Compound; Symmetry; Theory; Remark; ΔEf [eV atom⁻¹]
BeCd3S2Se2; R3m; r2SCAN meta-GGA; -; -0.71
Ga₅B₂P₄Sb₃; No. 160; MACE-MPA-0 (machine-learned potential); -; -0.10
Ga₂AlN₃; No. 20; DFT (PBEsol); -; -0.91
Ba₂Pd₆SiAs; No. 166; DFT (PBEsol); -; -0.68
Ga₃Se₂; No. 166; MS1; -; -0.24
CoPtAgAl₃; No. 139; DFT-LDA; doubtful: it includes the strain energy of another functional's geometry; -0.55
PbNb2S6; P-31m; SevenNet-l3i5 (machine-learned potential); -; -0.75
HfZrTi2C2N2; C2/m; r2SCAN meta-GGA; -; -1.47